Within DFT-PBEsol, Mg on Hf's site in a stack of monoclinic HfO2(010) between TiN(001) electrodes with 7.5 more O per nm² (3.1 Å from the electrode's outer plane at interface 1, in the monoclinic HfO2, at a site bonded to 7 O, 9.4×10¹³ per cm²) (remark: one site in one model; includes a wider rearrangement of the stack; only its sign was checked against measurements) is found to have a ΔΦe, positive for increasing effective work function of 0.28 eV. Nb_Hf in the Mo(110)/m-HfO2(010)/Mo(110) stack (interface #1, 2.4 Å from the electrode's outermost atomic layer, first shell of 1 Mo and 5 O, 9.4×10¹³/cm²) was studied in DFT-r2SCAN (remark: one site in one model; includes another atom's leaving its site; only its sign was checked against measurements), where its ΔΦe, positive for increasing effective work function equals 0.05 eV.